Calculated properties

We ran DFT-r2SCAN on a (001) slab of Sc6AsS4 [Cmcm, #63] (a half-occupied layer of Sc termination above S and Sc) and found that its tensile surface stress averaged over directions is -0.1 N/m. When an interstitial H atom in LiNbO3-type SnMgO3 (at the chemical potential limit most favorable to the defect) is calculated with r2SCAN with HSE06 band edges, the formation energy with Fermi level at valence band top (charge +1) is -2.07 eV and the formation energy with Fermi level at valence band top (charge 0) is 2.03 eV.